crystal  system  method  remark  result
pristine monoclinic HfO2(-111)  N atom (bonded to 2 C and Zr) of intact adsorbed ZrCp(NMe2)3, at a coverage of 0.76/nm²  r2SCAN ΔSCF on r2SCAN+rVV10 geometries  its lab check passed, but had no case like this  N 1s core ionization energy (relative to the vacuum level of the surface with no adsorbate, calibrated using one experimental peak) 402.49 eV
pristine (0001) facet of β-phase Si3N4  N atom (bonded to 2 C and Si) of intact adsorbed SiH3(NiPr2), at a coverage of 0.67/nm²  PBEsol ΔSCF on r2SCAN+rVV10 geometries  its lab check passed, but had no case like this; the surface is metastable, as it has a lower form; at best metastable, as a reacted form is lower  N 1s core ionization energy (relative to the vacuum level of the surface with no adsorbate, calibrated using one experimental peak) 404.95 eV; ΔBE(N 1s) vs. the substrate peak 2.14 eV
clean TiN(100) slab  N atom (bonded to 2 C and Sn; N-C 1.44 Å, N-Sn 2.02 Å) of intact adsorbed Sn(NMe2)4, at a coverage of 0.86/nm²  PBEsol ΔSCF on r2SCAN+rVV10 geometries  its lab check passed, but had no case like this; at best metastable, as a reacted form is lower; the hole is probably overscreened in this small cell; a charge-transfer final state, so the main line may lie higher  N 1s BE (vs. EF, one-point calibration to experiment) 399.49 eV; ΔBE(N 1s) vs. the substrate peak 2.06 eV